{"formula": "RbBa4Sb3O", "sg": "I4/mcm", "xc": "r2SCAN", "bulk modulus B0 [GPa]": 26}